C10H2CuF12O4 in P-1, #2, at 2 gigapascals
functional: r2SCAN+D3(BJ)-ATM
calculated band-gap energy: 1.81 eV

Y3NiCd2 in P-3m1, #164
functional: r²SCAN
cell volume per atom: 23.7 Å³ per atom

Ca2Ni3PdGe2P2 in C2, #5
functional: GGA-PBEsol
density of states N(E) averaged over approximately E_F ± 0.2 eV: 0.548 states/eV per atom

Ti2CuAl2 in R3m, #160
functional: SevenNet-0 (machine-learned potential)
Voigt–Reuss–Hill shear modulus: 18.55 GPa
Hill-averaged Young's modulus: 52.59 GPa
elastic stiffness coefficient c11: 130.2 GPa
elastic stiffness coefficient c12: 87.64 GPa
elastic stiffness coefficient c13: 89.07 GPa
elastic stiffness coefficient c33: 168.1 GPa

MoVPt2S8 in P2, #3, fixed MoVPt2Se8 cell
functional: r2SCAN+rVV10
largest single-site spin moment (m_max): 1.416 μ_B

AlGaTe3 in Pmm2, #25
functional: PET-OMAD-S (machine-learned potential)
Voigt–Reuss–Hill shear modulus: 19.14 GPa
Hill-averaged Young's modulus: 46.43 GPa
Poisson's ratio (Hill): 0.213
longitudinal sound velocity v_l (polycrystalline): 3.182 km s⁻¹
aggregate shear-wave velocity V_S: 1.921 km s⁻¹
Debye temperature derived from elastic moduli: 201.9 K

KNi2Sb2P2 in Immm, #71, shear strain of +4.5% between the [010] and [001] directions
functional: GGA-PBEsol
density of states N(E) averaged over approximately E_F ± 0.2 eV: 0.408 states/eV per atom
elastic strain energy: 2.491 meV atom⁻¹
shear stress σ_s: 0.736 GPa

YTi3N4 in P63/mmc, #194
functional: r²SCAN
bulk modulus: 254 GPa

Ag2Co5Cu in Cmmm
functional: EAM (force field)
bulk modulus: 150 GPa

TiZr3Pt4 in Pmmm
functional: EAM (force field)
softest optical mode frequency at q = 0 (negative if unstable): 23.38 cm-1

CoNi3 in I4/mmm, #139
functional: optB88-vdW
remark: doubtful: it includes the strain energy of another functional's geometry
heat of formation: 0.01 eV atom⁻¹

ordered CdSe0.5S0.5 in Pmc21, #26
functional: HSE
cell volume per atom: 27.2 Å³ per atom

ordered Sr2.5Ca0.5Mg2 in P4/mmm, #123
functional: OFR2
density of states N(E) averaged over approximately E_F ± 0.2 eV: 1.032 states/eV per atom

A15 Zr3Au, (111) in-plane biaxial strain of +3%
functional: OFR2
density of states N(E) averaged over approximately E_F ± 0.2 eV: 1.000 states/eV per atom

Ga5As2Sb3 in I-4m2, +1.6% uniaxial strain along [110]
functional: HSE
calculated minimum direct energy gap: 0.681 eV
elastic strain energy: 1.370 meV atom⁻¹
σ (uniaxial, tension positive): 1.208 GPa

CsH in Pm-3m, +3% biaxial strain in the (111) plane, other dimensions held
functional: PET-OMAD-S (machine-learned potential)
elastic strain energy: 4.169 meV atom⁻¹
average in-plane normal stress (+ tensile, − compressive): 0.794 GPa

cubic tantalum monocarbide, +1.6% uniaxial deformation along [110], cell otherwise fixed
functional: BLYP
density of states N(E) averaged over approximately E_F ± 0.2 eV: 0.341 states/eV per atom
mean Fermi speed: 8.916 10⁵ m/s
elastic strain energy: 4.972 meV atom⁻¹
σ (uniaxial, tension positive): 8.579 GPa

TiTeSe4O12 in P-1, #2
functional: r²SCAN
remark: doubtful
harmonic average of the effective mass of holes over crystal directions: 1.488 mₑ

AmCl2 in P21/c, #14
functional: GGA-PBEsol
softest optical mode frequency at q = 0 (negative if unstable): 42.61 cm-1

Mn2IrCo2PdAl2 in Imma, #74
functional: optPBE-vdW
magnetic moment per atom: 1.13 Bohr magnetons per atom

Ba3ZrTi2O9 in Amm2, #38, (001) in-plane biaxial strain of -0.5%
functional: LAK
calculated minimum direct energy gap: 2.813 eV

NiPtPd4Au2 in I4/mmm, #139
functional: EAM (force field)
softest optical mode frequency at q = 0 (negative if unstable): 70.34 cm-1

CrZn3Se4 in P-43m, #215, NM calculation
functional: DFT-LDA
remark: doubtful: it includes the strain energy of another functional's geometry
energy relative to the FM-initialized state: 1343 meV per Cr atom

InPbSb in P63mc, #186, (0001) in-plane biaxial strain of +3%
functional: GGA-PBEsol
elastic strain energy: 9.354 meV atom⁻¹
average in-plane normal stress (+ tensile, − compressive): 1.448 GPa

Cu2Al2Se2TeS in P1
functional: r2SCAN0
calculated band-gap energy: 3.09 eV

lithium rubidium molybdate (RbLiMoO4) in P31c, #159
functional: HSE
cell volume per atom: 18.5 Å³ per atom

V3Ga3Al2 in Pmmm, #47
functional: GGA-PBEsol
softest optical mode frequency at q = 0 (negative if unstable): 117.8 cm-1

Ga5Al3Se5S3 in P3m1, #156, under uniaxial strain of +1.5% in the [1-100] direction
functional: r2SCAN+D3(BJ)
cell volume per atom: 23.6 Å³ per atom

Sn2ZnCdTe4 in P3m1, #156
functional: r2SCAN+rVV10
a-axis lattice constant: 4.331 Å
unit-cell parameter c: 17.09 Å
volumetric mass density: 5.537 g/cm^3
average nearest-neighbor distance ⟨d_NN⟩: 2.771 Å
d_min(Te–first shell): 2.605 Å
longest Te bond length in the first coordination shell: 2.943 Å

Ta2W6NbCr in Amm2
functional: r²SCAN
heat of formation: 0.00 eV atom⁻¹

ordered Mg0.2Cd0.8Se in I-4, #82
functional: GGA-PBEsol
electron band mass: 0.09 mₑ

AlRuNi2C in P4/mmm, #123
functional: RPA@r2SCAN
heat of formation: -0.15 eV atom⁻¹